DFT results

- NiRu5 (#65): HSEsol density of states within about 0.2 eV of the Fermi level 0.712 states/eV per atom
- PPtRu (#216), +1% equibiaxial strain in (110): HSE03 density of states within about 0.2 eV of the Fermi level 0.280 states/eV per atom, mean Fermi velocity 10.20 10⁵ m/s
- Gd2BiO2 (I4/mmm), +2% biaxial strain in the (001) plane, other dimensions held: HSE density of states within about 0.2 eV of the Fermi level 0.112 states/eV per atom, spin polarisation near the Fermi level -1.72 %, largest spin moment on one atom 6.939 μB, energy relative to the unstrained cell 10.16 meV/atom, mean in-plane stress, positive in tension 3.703 GPa
- A15 V3Si (Pm-3n), +2.25% shear strain between [110] and [001]: DFT-LDA density of states within about 0.2 eV of the Fermi level 1.525 states/eV per atom
- MnTaSe3 (P21/m): rVV10 density of states within about 0.2 eV of the Fermi level 0.552 states/eV per atom, largest spin moment on one atom 3.205 μB
- NbW2 (Fd-3m), on the lattice of ZrW2: r²SCAN density of states within about 0.2 eV of the Fermi level 1.020 states/eV per atom, shear modulus (Hill average) 73.26 GPa, Young's modulus (Hill average) 195.9 GPa, elastic constant C11 273.4 GPa, elastic constant C12 163.9 GPa, elastic constant C44 89.09 GPa
- ordered AlP0.2As0.8 (#166), uniaxially strained by +1.2% along [0001]: vdW-DF-cx density of states within about 0.2 eV of the Fermi level 0.346 states/eV per atom
- BaGaO6Ti2 (#8): GGA-PBEsol density of states within about 0.2 eV of the Fermi level 0.328 states/eV per atom, spin polarisation near the Fermi level 54.11 %, largest spin moment on one atom 0.402 μB
- rock-salt HgS (Fm-3m): vdW-DF-cx density of states within about 0.2 eV of the Fermi level 0.433 states/eV per atom, mean Fermi velocity 5.248 10⁵ m/s, shear modulus (Hill average) 28.56 GPa, Young's modulus (Hill average) 77.20 GPa, energy relative to the P3221 structure 44.08 meV/atom, transverse speed of sound in a polycrystal 1.748 km/s; vs measured: HgS (cinnabar, P3121): transverse speed of sound 1.27 km/s
- ordered Hf0.5Zr0.5B2 (#191), (10-10) plane strained biaxially by -3%, remaining dimensions unchanged: HSE density of states within about 0.2 eV of the Fermi level 0.087 states/eV per atom, energy relative to the unstrained cell 40.77 meV/atom, mean in-plane stress, positive in tension -23.19 GPa
- NiRuSc2 (#123): DFT-LDA density of states within about 0.2 eV of the Fermi level 0.371 states/eV per atom, mean Fermi velocity 4.137 10⁵ m/s
- MnSn2 (#123): DFT-LDA (remark: not the ground state) density of states within about 0.2 eV of the Fermi level 0.815 states/eV per atom, mean Fermi velocity 4.478 10⁵ m/s, spin polarisation near the Fermi level -6.04 %, largest spin moment on one atom 2.687 μB; vs measured: MnSn2 (CuAl2 (C16) type, I4/mcm): ordered moment 2.36 μB (for Mn, 77 K, neutron diffraction)